According to LAK on r²SCAN geometries, an O atom (bonded to 1 Ga and 3 Zn; 3.63 Å from the defect) at an O vacancy (charge +2; the missing O was bonded to 2 Ga and 1 Zn; nearest metals Ga at 3.0 Å, Zn at 3.0 Å, Ga at 3.0 Å, Ga at 3.0 Å and Ga at 3.7 Å) in amorphous Ga-Zn-O with Ga:Zn = 1:1 (remark: such values missed their lab check; a learned potential made the glass; includes a lasting rearrangement of the glass) has a ¹⁷O quadrupolar coupling constant C_Q of -3.45 MHz. According to G0W0@ωB97X-D3(BJ)//ωB97X-D3(BJ), gaseous SiH(NEt2) (name: (diethylamido)hydridosilicon) (remark: not checked against measurements) has a vertical ionization energy from occupied level 14 (counted from the HOMO, degenerate levels as one) of 21.1 eV, a vertical ionization energy from occupied level 15 (counted from the HOMO, degenerate levels as one) of 23.3 eV, a vertical ionization energy from occupied level 16 (counted from the HOMO, degenerate levels as one) of 24.6 eV and a vertical ionization energy from occupied level 17 (counted from the HOMO, degenerate levels as one) of 28.0 eV. At the ωB97M-V/C-PCM//B3LYP-D4 level, the aqueous cleavage of the W-O bond of WO2(OH)-OWO2OH (a cluster model of WO3) by H2O2 (keeping its O-O bond) (3 further explicit waters, etchant at 1 mol/L, a path on which the metal first binds the new group) (remark: this method missed its lab check; the metal has fewer neighbors than in many solids, so may react far more easily than its film; the metal may hold too few waters; ωB97M-V's barriers on metals are below measured ones; forms with a further bridge, which can be much lower, were left out) shows a largest free energy barrier at 25 °C measured from the reactants or any preceding minimum of 78.9 kJ mol⁻¹. According to PBEsol on r²SCAN geometries, a single interstitial Re atom in a-Ru72B28 (initially placed in the largest voids and relaxed, averaged over sites) (remark: the same calculation in r2SCAN missed its lab check; a learned potential made the glass; single hops understate the barrier to diffusion) has a smallest single-jump activation barrier of 1.89 eV. At the DFT (r2SCAN) level, an O vacancy holding one H in amorphous In-Hf-Zn oxide (In:Hf:Zn = 3:1:2) (charge 0, with H bonded to Zn at 1.65 Å, Hf at 2.18 Å, Hf at 2.18 Å, and 2.34 Å from the nearest O) (remark: a learned potential made the glass) shows a Bader charge of the hydrogen atom of -0.54 e. At the DFT (r2SCAN) level, a Zn atom (neighbours O at 1.91, 1.98 and 2.05 Å; H at 1.62 Å; nearest metal Zn at 2.76 Å; 1.62 Å from the defect) at an O vacancy with one H 2.6 Å away (charge -1; as H on metal; the missing O was bonded to 2 In and 2 Zn; the metals nearest to the vacant site are In at 1.6 Å, In at 2.0 Å, Zn at 2.2 Å, Zn at 2.3 Å and Ga at 3.4 Å) in low-density a-InGaZnO4 model with ρ = 5.24 g·cm⁻³ (remark: not checked against measurements; a learned potential made the glass; metals trap two of the electrons, and in HSE06 such forms are almost never as stable as charge +1; without the cell's charged background, about 0.2 eV higher per unit of positive charge; with the core hole its sign may differ) shows a Zn 1s BE shift (initial state only) vs. mean Zn BE of the defect-free film of 0.28 eV and a Zn 1s BE shift (initial state only, same atom, defective minus pristine) of 0.35 eV. At the r²SCAN+rVV10 level, a single Pt adatom on diamond(111) passivated by one H per top-layer C atom (remark: this method missed its lab check on barriers; it has partly or wholly broken a bond of the surface) shows a hopping barrier along the easiest diffusion direction of 1.733 eV. At the DD-RSH-CAM level, an In dopant on a Zr site (InZr) in ordered Hf0.5Zr0.5O2 (No. 2) (chemically ordered alloy) (remark: a further charge may be stable; this method missed its lab check) shows a maximum stable charge state, q_max of 1 e. According to r²SCAN+rVV10, a wurtzite Al0.67Sc0.33N(0001) capacitor with Ru(0001) electrodes under short-circuit boundary conditions (8 cation planes thick, ordered alloy with zigzag chains of the rarer cation, hcp Ru strained to fit the film, abrupt single-domain model, with 1/3 N removed for each outermost cation at its top interface, polarized away from the top interface, at the interface that the polarization points away from) (remark: not checked against measurements) has an interlayer spacing between the last cation layer of the film and the first electrode layer of 2.32 Å, a first-layer buckling of the electrode of 0.41 Å, a QTAIM charge per unit area on the closer half of the electrode of -2.92 e/nm², a mean N Bader charge (outermost N sites of the film) of -1.92 e and a maximum N–cation rumpling at the film's termination (positive for N outward) of 0.70 Å. According to r²SCAN on HSE06 geometries, a Mg–C defect pair (MgB–CB) in hexagonal boron nitride (at the measured lattice, charge -1, spin 1/2, about C1 symmetry, nucleus: B with 3 N at 1.40 to 1.49 Å, 2.46 Å from the atom with the most spin) (remark: this charge is never the stable one; in a test radical the isotropic part was over 25% off the all-electron value) has an isotropic hyperfine parameter a for ¹¹B of 16.8 MHz and a dipolar hyperfine coupling T of ¹¹B (A∥ = a_iso + 2T) of 7.79 MHz. According to DFT (r2SCAN), an Ir dopant on a Ti site (IrTi) in titanium carbide (TiC) (No. 225) has a net Bader charge of iridium of 0.61 e, a local magnetic moment on Ir of 0 Bohr magnetons and a minimum Ir-C distance of 2.18 Å. According to LAK on r²SCAN geometries, a Zn atom (bonded to 4 O and 1 H; to 4 O without the defect; 1.83 Å from the defect) at interstitial H (charge -1; as H on metal; nearest metals Zn at 1.6 Å, Zn at 1.8 Å, Ga at 2.5 Å, Zn at 3.1 Å and Zn at 3.3 Å) in amorphous In-Ga-Zn oxide (In:Ga:Zn = 1:3:6) (remark: such values missed their lab check; a learned potential made the glass; usually not the lowest form at this charge; the sign means little, as η is near 1) has a zinc-67 quadrupolar coupling C_Q of -11.2 MHz. At the r²SCAN+rVV10//rev-vdW-DF2 level, Si3H8 adsorbed on the CH3O-precovered Si-terminated TaSi2(10-12) surface (7.9 CH3O/nm²) (slab area 1.53 × 10⁻¹⁴ cm² per cell) (remark: the layer has a lower arrangement that the search missed; the search may have missed a lower arrangement of the layer; may include a further rebuilding of the surface; a rough estimate, and no saddle; the path's top lies elsewhere) shows an energy barrier for the molecule to penetrate the adlayer, relative to the gas phase of 2.11 eV. At the r²SCAN on r²SCAN+rVV10 geometries level, a C atom (bonded to 3 H and C) of intact adsorbed Pt(MeCp)Me3 on surface-hydroxylated m-ZrO2(-111) (4.5 OH_br/nm²) (at a coverage of 0.75/nm²) shows a Q_Bader of C (ground state) of -0.03 e, a Bader atomic charge q(C) in the core-hole final state, hole charge counted of -1.13 e and a gain in QTAIM electron population of the adsorbate due to the core hole (exaggerates the charge transfer) of 0.07. According to LAK on r²SCAN geometries, an In atom (neighbours O at 2.13, 2.15, 2.16, 2.19, 2.20 and 2.26 Å; nearest metal Zn at 2.90 Å; 5.13 Å from the defect) at an O vacancy with one H 3.8 Å away (charge 0; as H on metal; the missing O was bonded to 1 In and 2 Ga; the metals nearest to the vacant site are In at 1.5 Å, Ga at 1.8 Å, Zn at 2.3 Å, Ga at 2.8 Å and Zn at 3.7 Å) in amorphous In-Ga-Zn oxide (In:Ga:Zn = 1:2:1) (remark: a learned potential made the glass; this form is never the stable one in HSE06) has a s contribution to the local spin moment in the PAW sphere of 0.002 electrons, an atomic p spin population (PAW sphere) of 0.002 electrons and a nd↑ − nd↓ in the atom's PAW sphere of 0.001 electrons. At the r²SCAN+rVV10 level, the reaction AsH2* + H* → AsH* + H2(g) (elimination from an adsorbed fragment; the group's H leaves with the other site's H) at two bonded surface atoms (Ga-AsH2 and P-H) on otherwise clean GaP(110) (simulation box cross-sectional area: 1.25 nm2) (remark: charges from the smooth valence density) shows a Bader atomic charge on the reacting P centre at the saddle point of -0.76 e and a Bader atomic charge on the reacting As centre at the saddle point of 0.25 e. At the PBEsol ΔSCF on r²SCAN+rVV10 geometries level, a C atom (bonded to 3 H and C; one of 6 alike) of intact adsorbed Mo(NtBu)2(NMe2)2 on amorphous SiO2 with 4.1 F atoms/nm² (at a coverage of 0.69/nm²) (remark: its lab check passed, but had no case like this; one small patch, and a learned potential made the glass; the surface is metastable, as it has a lower form) shows a binding energy Eb of the carbon 1s level with respect to the vacuum level of the surface without adsorbates (calibrated to one measured line) of 290.63 eV. According to DD-PBE0 on HSE06 geometries, Os on Ti's site in rutile TiO2 (P42/mnm) (charge +2, spin 1, about C2h symmetry, nucleus: O with 1 Os at 1.95 Å and 2 Ti at 2.00 to 2.01 Å, 1.95 Å from the atom with the most spin, mean of 2 alike) has a ¹⁷O Fermi contact term of -2.66 MHz, an electron–nuclear dipolar coupling constant T for ¹⁷O (A∥ = A_iso + 2T) of 5.83 MHz, a ¹⁷O CQ of -3.67 MHz and a site spin magnetisation (Voronoi-cell integration) of 0.141 electrons. At the DFT (r2SCAN) level, the nonpolar Pbcn phase of Hf0.5Zr0.5O2 with 12.5% cation-site Ta and 6.25% anion-site N substitution (stress-free, Hf14Zr14Ta4O60N4 SQS supercell, one configuration) (remark: not checked against measurements) shows a minimum pseudocubic lattice parameter of 4.930 Å, an intermediate pseudo-cubic cell parameter of 5.204 Å and a longest pseudocubic lattice constant of 5.721 Å. According to rev-vdW-DF2, an ordered monolayer of the sulfonic acid C10H5F17O3S (R-SO3H → RSO3* + ½ H2, R = 1H,1H,2H,2H-perfluorodecyl) on bare (110) surface of RuAl (remark: this kind of calculation missed its lab check; r2SCAN+rVV10's magnetism here may be an artefact) has a SAM packing density with the lowest energy per adsorbate (2.28 vs 2.66 vs 3.19) of 3.19 molecules/nm². At the harmonic transition-state theory on RPBE//rev-vdW-DF2 level, cyclo[CCH(O)CH2CH2CCHCH2CH2]_ad + O_ad → cyclo[CCH(O)CH2CH2CCHCHCH2]_ad + OH_ad on the (100) surface of Rh (remark: a lower path, on which other bonds change too, may exist) shows a 200 °C forward rate constant per site at unit coverages, log10(k/s⁻¹) of -0.9, a 300 °C forward rate constant per site at unit coverages, log10(k/s⁻¹) of 1.6, a 400 °C forward rate constant per site at unit coverages, log10(k/s⁻¹) of 3.3 and a common logarithm of the rate constant of the back reaction in s⁻¹ per site, at 300 °C and unit coverages of -3.6. According to harmonic transition-state theory on r²SCAN+rVV10//rev-vdW-DF2, the dissociation of adsorbed Si3H8 into adsorbed SiH3SiHSiH3 and H on Ni/Si-terminated NiSi(111) with 6.9 preadsorbed Cl atoms per nm² (slab area 1.16 × 10⁻¹⁴ cm² per cell) (remark: the same calculation in rev-vdW-DF2 missed its lab check on clean surfaces' barriers; an adsorbed state may be short-lived; no saddle was found on the path) has a 200 °C forward rate constant, log10(k/s⁻¹) of 2.8, a 300 °C forward rate constant, log10(k/s⁻¹) of 4.5 and a 400 °C forward rate constant, log10(k/s⁻¹) of 5.6. According to r²SCAN ΔSCF on r²SCAN+rVV10 geometries, an N atom (in H3N2; bonded to H and N, and to Zn of the surface) of the adsorbed product of the step N2H4 → NHNH2* + H* (N2H4 dissociates at a bond to H) on clean wurtzite ZnO(10-10) (at a coverage of 0.75/nm²) (remark: not checked against measurements; the product may have lower forms) has a N 1s binding energy shift relative to N bonded to 2 H and N in gas-phase N2H4 of -2.58 eV, a N 1s chemical shift in the initial-state approximation, referenced to nitrogen bonded to 2 H and one N in the free N2H4 molecule of -0.17 eV and a relaxation contribution to the N 1s chemical shift, referenced to nitrogen bonded to 2 H and one N in the free N2H4 molecule of -2.41 eV. According to binary-encounter-Bethe (BEB) theory on G0W0 levels//ωB97X-D3(BJ), gaseous ZnHEt (name: ethylhydridozinc) (remark: this method missed its lab check) has a σ_max (total electron-impact ionization) of 9.68 Å².